DFT results

Crystal; Space group; Method; Electronic contribution to the dielectric constant from r2SCAN
MgZnSnO₄ (magnesium zinc tin oxide); Imma; r2SCAN meta-GGA; 3.66